First-principles data

PdAu3Al4 (Cc) by GGA-PBEsol -> formation energy per atom -0.53 eV atom⁻¹
HfZr$_5$GaBi$_2$ (Amm2, No. 38) by PET-OMAD-S (machine-learned potential) -> formation energy per atom -0.47 eV atom⁻¹
MgZn$_3$STe$_3$ (Amm2, No. 38) by AM05 (remark: doubtful: it includes the strain energy of another functional's geometry) -> formation energy per atom -0.49 eV atom⁻¹
Rb$_2$InBiBr$_4$Cl$_2$ (P1, No. 1) by PBEsol+D3 (remark: doubtful: it includes the strain energy of another functional's geometry) -> formation energy per atom -1.41 eV atom⁻¹
CoNi$_3$Cu$_6$ (C2, No. 5) by r²SCAN -> formation energy per atom 0.05 eV atom⁻¹
CrB-type MnB by HSE (remark: doubtful: it includes the strain energy of another functional's geometry) -> formation energy per atom -0.07 eV atom⁻¹; vs experimental value: MnB (orthorhombic, Pnma): formation enthalpy = -75.3 kJ/mol (298.15 K)
TlO$_4$Br (Pnma, No. 62) by DFT-LDA (remark: doubtful: it includes the strain energy of another functional's geometry) -> formation energy per atom -0.15 eV atom⁻¹
Ir$_2$Co$_2$NiAl$_5$ (P2/m, No. 10) by HSE (remark: doubtful: it includes the strain energy of another functional's geometry) -> formation energy per atom -0.77 eV atom⁻¹
CuIrS$_2$ (R$\bar{3}$m, No. 166) by rev-vdW-DF2 (remark: doubtful: it includes the strain energy of another functional's geometry) -> formation energy per atom -0.36 eV atom⁻¹
HfTi$_4$C$_5$ (I4/mmm, No. 139) by OFR2 (remark: doubtful: it includes the strain energy of another functional's geometry) -> formation energy per atom -1.02 eV atom⁻¹
Cs2Ru4AsP3 (Amm2) by GGA-PBEsol -> formation energy per atom -0.58 eV atom⁻¹
RhNi$_3$Se$_8$ (P$\bar{3}$m1, No. 164), free-standing 2D crystal, 1-layer by PET-OMat-S (machine-learned potential) (remark: doubtful: it includes the strain energy of another functional's geometry) -> formation energy per atom -0.26 eV atom⁻¹
Ti6Al3C2N (P6322) by GGA-PBEsol -> formation energy per atom -0.96 eV atom⁻¹
Ti3In (Pmmn) by HSE (remark: doubtful: it includes the strain energy of another functional's geometry) -> formation energy per atom -0.15 eV atom⁻¹
InGaSeTe (P3m1) by PET-MAD-S 1.6+D3(BJ) (machine-learned potential) -> formation energy per atom -0.49 eV atom⁻¹
TaS$_3$ (P2$_1$/m, No. 11) by r2SCAN+D3(BJ) -> formation energy per atom -1.02 eV atom⁻¹
Sc$_4$SiGe$_3$ (Cm, No. 8) by r²SCAN -> formation energy per atom -0.89 eV atom⁻¹
RhNi$_3$Si$_2$ (Pmc2$_1$, No. 26) by r²SCAN -> formation energy per atom -0.63 eV atom⁻¹
Be$_3$ZnTe$_4$ (P$\bar{4}$3m, No. 215) by PET-MAD-S 1.6 (machine-learned potential) -> formation energy per atom -0.49 eV atom⁻¹
NbSe$_2$IBr (P$\bar{1}$, No. 2), free-standing 2D crystal, 1-layer by r2SCAN-L (remark: doubtful: it includes the strain energy of another functional's geometry) -> formation energy per atom -0.83 eV atom⁻¹
Ga8N2AsP3Sb2 (C2) by r²SCAN -> formation energy per atom -0.33 eV atom⁻¹
Fe$_3$CoPt$_4$ (P4/mmm, No. 123) by WC (remark: doubtful: it includes the strain energy of another functional's geometry) -> formation energy per atom -0.18 eV atom⁻¹
Ti2MoMn3 (P4/mmm) by GGA-PBEsol -> formation energy per atom -0.25 eV atom⁻¹
Mn$_3$PtS$_8$ (R$\bar{3}$m, No. 166), free-standing 2D crystal, 1-layer by SevenNet-l3i5 (machine-learned potential) (remark: doubtful: it includes the strain energy of another functional's geometry) -> formation energy per atom -0.49 eV atom⁻¹
Ag4Cu (C2/c) by GGA-PBEsol -> formation energy per atom 0.06 eV atom⁻¹
TiMoCu (P4/nmm, No. 129) by r2SCAN+D3(BJ) -> formation energy per atom -0.17 eV atom⁻¹
La3Co (Pnma) by vdW-DF2 (remark: doubtful: it includes the strain energy of another functional's geometry) -> formation energy per atom -0.09 eV atom⁻¹
Ba$_2$MgZn$_3$Si$_4$ (P$\bar{4}$m2, No. 115) by r2SCAN+SOC -> formation energy per atom -0.31 eV atom⁻¹
Pd$_6$NiSn (P4/mmm, No. 123) by SOGGA -> formation energy per atom -0.24 eV atom⁻¹
MgV2O5 (Cmcm) by r²SCAN -> formation energy per atom -2.73 eV atom⁻¹
HfFeGe (P4/nmm, No. 129) by DFT-LDA (remark: doubtful: it includes the strain energy of another functional's geometry) -> formation energy per atom -0.65 eV atom⁻¹
LaCo$_2$Ga$_5$ (Immm, No. 71) by SOGGA -> formation energy per atom -0.51 eV atom⁻¹